First-principles data

We ran PBE0-D3(BJ) on the gas-phase reaction Cd(OEt)2 → Cd(OEt) + OEt and found that its length of the Cd-O bond to the dissociating ligand before dissociation is 1.965 Å, its cumulative Wiberg-Mayer bond order of the leaving ligand to the remaining fragment is 0.48, its inverse compliance constant of the breaking bond is 280 N/m, its Bader charge of the leaving ligand in the reactant is -0.59 e and its electronic dissociation energy to unrelaxed fragments is 283 kJ/mol.